At the DFT (r2SCAN) level, AlAs (F-43m) ((111)[11-2] shear with a fixed superimposed hydrostatic pressure of 8 GPa, other stresses relaxed to their hydrostatic values, stress and strain in excess of the hydrostatic preload) shows a d(Al–As) of the most stretched bond at shear strain γ = 17.5% of 2.406 angstrom, a d(Al–As) of the most stretched bond at shear strain γ = 21% of 2.410 angstrom, a d(Al–As) of the most stretched bond at shear strain γ = 24.5% of 2.415 angstrom, a d(Al–As) of the most stretched bond at shear strain γ = 28% of 2.420 angstrom, a d(Al–As) of the most stretched bond at shear strain γ = 31.5% of 2.425 angstrom and a d(Al–As) of the most stretched bond at shear strain γ = 35% of 2.430 angstrom.